{"formula": "CrIr₃", "sg": "P6₃/mmc, no. 194", "xc": "DFT (r2SCAN)", "nearest-neighbour Cr–Ir distance [Å]": 2.66}